orthorhombic VCrCo2Si2 (Pmn21) by r2SCAN+DMFT at 600 K with a fixed double counting, paramagnetic => paramagnetic DMFT band gap 0.0 eV, local magnetic moment at long times in dynamical mean-field theory 1.42 μ_B
cubic Sc3Rh4TiTe4 (P-43m), double counting: fixed, bands: r2scan, kelvin: 600 by r2SCAN+DMFT at 600 K with a fixed double counting, paramagnetic => paramagnetic DMFT band gap 0.0 eV, m*/m_band (DMFT) 1.29, DMFT Sommerfeld coefficient per mole of formula units 37.3 mJ/(mol K²), maximum persistent local moment μ_loc (one Cartesian component, paramagnetic DMFT) 0.66 μ_B, maximum instantaneous local moment along a single axis (DMFT) 1.60 μ_B
tetragonal Cr5B2As (I4/mcm), double counting: fixed, bands: r2scan, kelvin: 600 by r2SCAN+DMFT at 600 K with a fixed double counting, paramagnetic => paramagnetic DMFT band gap 0.0 eV, m*/m_band (DMFT) 1.42, DMFT Sommerfeld coefficient per mole of formula units 32.8 mJ/(mol K²), maximum persistent local moment μ_loc (one Cartesian component, paramagnetic DMFT) 0.44 μ_B, maximum instantaneous local moment along a single axis (DMFT) 2.00 μ_B
cubic ordered W0.875Mo0.125 (Im-3m) by r2SCAN+DMFT at 600 K with a fixed double counting, paramagnetic => paramagnetic DMFT band gap 0.0 eV, m*/m_band (DMFT) 1.01, equal-time local moment from DMFT 1.69 μ_B, local magnetic moment at long times in dynamical mean-field theory 0.00 μ_B
trigonal HfTi2Nb5Se12 (P321), j: 0.1, double counting: fixed, bands: r2scan, kelvin: 600 by r2SCAN+DMFT at 600 K with J = 0.1 eV and a fixed double counting, paramagnetic => paramagnetic DMFT band gap 0.0 eV, maximum persistent local moment μ_loc (one Cartesian component, paramagnetic DMFT) 0.61 μ_B, maximum instantaneous local moment along a single axis (DMFT) 1.59 μ_B
Pr2CoO4 (Cmce), u: 6.0, double counting: following, kelvin: 600 by PBEsol+DMFT at 600 K with U = 6 eV, paramagnetic (remark: 4f levels left out; 4f moments left out) => paramagnetic DMFT band gap 1.3 eV, maximum persistent local moment μ_loc (one Cartesian component, paramagnetic DMFT) 2.77 μ_B, maximum instantaneous local moment along a single axis (DMFT) 2.82 μ_B
rhombohedral MgNbO3 (R3c), double counting: following, bands: r2scan, kelvin: 600 by r2SCAN+DMFT at 600 K, paramagnetic => paramagnetic DMFT band gap 0.0 eV
Sm2Nb2O7 (Fd-3m), double counting: following, bands: r2scan, kelvin: 600 by r2SCAN+DMFT at 600 K, paramagnetic (remark: 4f levels left out) => paramagnetic DMFT band gap 0.0 eV
cubic perovskite SrCoO3, double counting: following, bands: r2scan, kelvin: 600 by r2SCAN+DMFT at 600 K, paramagnetic => paramagnetic DMFT band gap 0.0 eV, local magnetic moment at long times in dynamical mean-field theory 0.91 μ_B, equal-time local moment from DMFT 1.55 μ_B
hexagonal TiNb4Te8 (P63/mmc), double counting: fixed, bands: r2scan, kelvin: 600 by r2SCAN+DMFT at 600 K with a fixed double counting, paramagnetic => paramagnetic DMFT band gap 0.0 eV, maximum persistent local moment μ_loc (one Cartesian component, paramagnetic DMFT) 0.78 μ_B, maximum instantaneous local moment along a single axis (DMFT) 1.74 μ_B
orthorhombic MnFe2P3 (Pnma), double counting: fixed, bands: pbesol, kelvin: 600 by PBEsol+DMFT at 600 K with a fixed double counting, paramagnetic => paramagnetic DMFT band gap 0.0 eV, maximum persistent local moment μ_loc (one Cartesian component, paramagnetic DMFT) 1.28 μ_B, maximum instantaneous local moment along a single axis (DMFT) 2.20 μ_B
rhombohedral Sr2CoRh3 (R-3m), double counting: fixed, bands: pbesol, kelvin: 600 by PBEsol+DMFT at 600 K with a fixed double counting, paramagnetic => paramagnetic DMFT band gap 0.0 eV, m*/m_band (DMFT) 2.26, DMFT Sommerfeld coefficient per mole of formula units 67.2 mJ/(mol K²), maximum persistent local moment μ_loc (one Cartesian component, paramagnetic DMFT) 1.25 μ_B, maximum instantaneous local moment along a single axis (DMFT) 1.73 μ_B
K2Cu4Co2S5 (I4/mmm), double counting: fixed, bands: r2scan, kelvin: 600 by r2SCAN+DMFT at 600 K with a fixed double counting, paramagnetic => paramagnetic DMFT band gap 0.0 eV, m*/m_band (DMFT) 1.30, DMFT Sommerfeld coefficient per mole of formula units 20.4 mJ/(mol K²), maximum persistent local moment μ_loc (one Cartesian component, paramagnetic DMFT) 0.31 μ_B, maximum instantaneous local moment along a single axis (DMFT) 1.45 μ_B
tetragonal Ti2VRu6Ge3 (I4/mmm), double counting: fixed, bands: r2scan, kelvin: 600 by r2SCAN+DMFT at 600 K with a fixed double counting, paramagnetic => paramagnetic DMFT band gap 0.0 eV, maximum persistent local moment μ_loc (one Cartesian component, paramagnetic DMFT) 0.91 μ_B, maximum instantaneous local moment along a single axis (DMFT) 1.92 μ_B
tetragonal BaTi2Sb2 (I4/mmm), double counting: fixed, bands: r2scan, kelvin: 600 by r2SCAN+DMFT at 600 K with a fixed double counting, paramagnetic => paramagnetic DMFT band gap 0.0 eV, m*/m_band (DMFT) 1.46, DMFT Sommerfeld coefficient per mole of formula units 23.0 mJ/(mol K²), maximum persistent local moment μ_loc (one Cartesian component, paramagnetic DMFT) 0.51 μ_B, maximum instantaneous local moment along a single axis (DMFT) 1.68 μ_B
trigonal Ti5Mn4 (P-3m1), double counting: fixed, bands: pbesol, kelvin: 600 by PBEsol+DMFT at 600 K with a fixed double counting, paramagnetic => paramagnetic DMFT band gap 0.0 eV, m*/m_band (DMFT) 1.60, DMFT Sommerfeld coefficient per mole of formula units 58.3 mJ/(mol K²), maximum persistent local moment μ_loc (one Cartesian component, paramagnetic DMFT) 1.00 μ_B, maximum instantaneous local moment along a single axis (DMFT) 2.31 μ_B
MoSi2-type FeAl2 (I4/mmm), double counting: fixed, bands: r2scan, kelvin: 600 by r2SCAN+DMFT at 600 K with a fixed double counting, paramagnetic => paramagnetic DMFT band gap 0.0 eV, maximum persistent local moment μ_loc (one Cartesian component, paramagnetic DMFT) 0.03 μ_B, maximum instantaneous local moment along a single axis (DMFT) 1.54 μ_B
hexagonal MnAl2Si (P63/mmc) by r2SCAN+DMFT at 600 K with a fixed double counting, paramagnetic => paramagnetic DMFT band gap 0.0 eV, m*/m_band (DMFT) 1.24, DMFT Sommerfeld coefficient per mole of formula units 4.7 mJ/(mol K²), maximum instantaneous local moment along a single axis (DMFT) 1.78 μ_B, maximum persistent local moment μ_loc (one Cartesian component, paramagnetic DMFT) 0.21 μ_B
monoclinic VPdGe2 (P21/m), double counting: fixed, bands: pbesol, kelvin: 600 by PBEsol+DMFT at 600 K with a fixed double counting, paramagnetic => paramagnetic DMFT band gap 0.0 eV, m*/m_band (DMFT) 1.50, DMFT Sommerfeld coefficient per mole of formula units 8.3 mJ/(mol K²), maximum persistent local moment μ_loc (one Cartesian component, paramagnetic DMFT) 0.66 μ_B, maximum instantaneous local moment along a single axis (DMFT) 2.06 μ_B
MnRhBe2 (Fm-3m), double counting: fixed, bands: pbesol, kelvin: 600 by PBEsol+DMFT at 600 K with a fixed double counting, paramagnetic => paramagnetic DMFT band gap 0.0 eV, maximum persistent local moment μ_loc (one Cartesian component, paramagnetic DMFT) 2.92 μ_B, maximum instantaneous local moment along a single axis (DMFT) 3.17 μ_B
Th5Co9Si11 (I-4), double counting: fixed, bands: r2scan, kelvin: 600 by r2SCAN+DMFT at 600 K with a fixed double counting, paramagnetic => paramagnetic DMFT band gap 0.0 eV, maximum persistent local moment μ_loc (one Cartesian component, paramagnetic DMFT) 0.38 μ_B, maximum instantaneous local moment along a single axis (DMFT) 1.37 μ_B
tetragonal KLi2BaNb2As4 (P-4m2), double counting: fixed, bands: r2scan, kelvin: 600 by r2SCAN+DMFT at 600 K with a fixed double counting, paramagnetic => paramagnetic DMFT band gap 0.0 eV, m*/m_band (DMFT) 1.22, DMFT Sommerfeld coefficient per mole of formula units 23.1 mJ/(mol K²), maximum persistent local moment μ_loc (one Cartesian component, paramagnetic DMFT) 0.38 μ_B, maximum instantaneous local moment along a single axis (DMFT) 1.77 μ_B
monoclinic Co2RuBe3 (C2/m), double counting: fixed, bands: r2scan, kelvin: 600 by r2SCAN+DMFT at 600 K with a fixed double counting, paramagnetic => paramagnetic DMFT band gap 0.0 eV, m*/m_band (DMFT) 1.50, DMFT Sommerfeld coefficient per mole of formula units 22.9 mJ/(mol K²), maximum persistent local moment μ_loc (one Cartesian component, paramagnetic DMFT) 0.34 μ_B, maximum instantaneous local moment along a single axis (DMFT) 1.35 μ_B
tetragonal Co4NiGa5 (P4/m), double counting: fixed, kelvin: 600 by r2SCAN+DMFT at 600 K with a fixed double counting, paramagnetic => paramagnetic DMFT band gap 0.0 eV
rhombohedral Ni18AlO38 (R-3), double counting: following, bands: r2scan, kelvin: 600 by r2SCAN+DMFT at 600 K, paramagnetic => paramagnetic DMFT band gap 0.0 eV, m*/m_band (DMFT) 1.09, DMFT Sommerfeld coefficient per mole of formula units 58.2 mJ/(mol K²), maximum persistent local moment μ_loc (one Cartesian component, paramagnetic DMFT) 0.06 μ_B, maximum instantaneous local moment along a single axis (DMFT) 1.18 μ_B
Heusler Co2FeGe (Fm-3m), double counting: fixed, bands: r2scan, kelvin: 600 by r2SCAN+DMFT at 600 K with a fixed double counting, paramagnetic => paramagnetic DMFT band gap 0.0 eV, maximum persistent local moment μ_loc (one Cartesian component, paramagnetic DMFT) 2.56 μ_B, maximum instantaneous local moment along a single axis (DMFT) 2.76 μ_B
tetragonal LaMn2Si2 (I4/mmm), double counting: fixed, bands: pbesol, kelvin: 600 by PBEsol+DMFT at 600 K with a fixed double counting, paramagnetic => paramagnetic DMFT band gap 0.0 eV, local magnetic moment at long times in dynamical mean-field theory 3.05 μ_B, equal-time local moment from DMFT 3.33 μ_B
tetragonal CaRu2Ge2 (I4/mmm) by r2SCAN+DMFT at 600 K with a fixed double counting, paramagnetic => paramagnetic DMFT band gap 0.0 eV, m*/m_band (DMFT) 1.11, DMFT Sommerfeld coefficient per mole of formula units 4.2 mJ/(mol K²), maximum instantaneous local moment along a single axis (DMFT) 1.43 μ_B, maximum persistent local moment μ_loc (one Cartesian component, paramagnetic DMFT) 0.05 μ_B
tetragonal VPd5Te2 (I4/mmm), double counting: fixed, bands: r2scan, kelvin: 600 by r2SCAN+DMFT at 600 K with a fixed double counting, paramagnetic => paramagnetic DMFT band gap 0.0 eV, maximum persistent local moment μ_loc (one Cartesian component, paramagnetic DMFT) 1.25 μ_B, maximum instantaneous local moment along a single axis (DMFT) 2.20 μ_B
trigonal Mg2Ti (P-3m1), double counting: fixed, bands: r2scan, kelvin: 600 by r2SCAN+DMFT at 600 K with a fixed double counting, paramagnetic => paramagnetic DMFT band gap 0.0 eV, m*/m_band (DMFT) 1.27, maximum persistent local moment μ_loc (one Cartesian component, paramagnetic DMFT) 0.36 μ_B, maximum instantaneous local moment along a single axis (DMFT) 1.74 μ_B
tetragonal Fe4CoNiPd2Al8 (I4/mmm), double counting: fixed, bands: pbesol, kelvin: 600 by PBEsol+DMFT at 600 K with a fixed double counting, paramagnetic => paramagnetic DMFT band gap 0.0 eV, m*/m_band (DMFT) 2.14, DMFT Sommerfeld coefficient per mole of formula units 46.6 mJ/(mol K²), maximum persistent local moment μ_loc (one Cartesian component, paramagnetic DMFT) 1.01 μ_B, maximum instantaneous local moment along a single axis (DMFT) 1.90 μ_B
hexagonal TiNb3S6 (P6322), j: 0.2, double counting: fixed, bands: pbesol, kelvin: 600 by PBEsol+DMFT at 600 K with J = 0.2 eV and a fixed double counting, paramagnetic => paramagnetic DMFT band gap 0.0 eV, maximum persistent local moment μ_loc (one Cartesian component, paramagnetic DMFT) 0.87 μ_B, maximum instantaneous local moment along a single axis (DMFT) 1.60 μ_B